Crystal, Symmetry, System, Theory, Result
NaYBi intermetallic, I4/mmm, -, WC, mean density of states in a window of roughly ±0.2 eV centred on EF 0.450 states/eV per atom
NbSiAs, -, "(100) film, about 10 Å thick", r²SCAN, mean density of states in a window of roughly ±0.2 eV centred on EF 0.349 states/eV per atom
bcc chromium metal, -, -, r2SCAN+rVV10, mean density of states in a window of roughly ±0.2 eV centred on EF 0.617 states/eV per atom; Fermi velocity averaged over the Fermi surface 5.673 10⁵ m/s
TaNb2C3 (tantalum niobium carbide), I4/mmm, -, PBEsol+SOC, mean density of states in a window of roughly ±0.2 eV centred on EF 0.309 states/eV per atom